First-principles data

[DFT (r2SCAN)] KNaPtTe2 (Cmc21, No. 36), Cl_Te (7-fold site), on 1 of 12 sublattice sites: energy of substitution = -0.02 eV
[r2SCAN+D3(BJ)-ATM+SOC] Nb2AsP (C2, No. 5), Mo_Nb (site 5 of 5), on 1 of 16 sublattice sites (remark: doubtful: it includes the strain energy of another functional's geometry): energy of substitution = 1.07 eV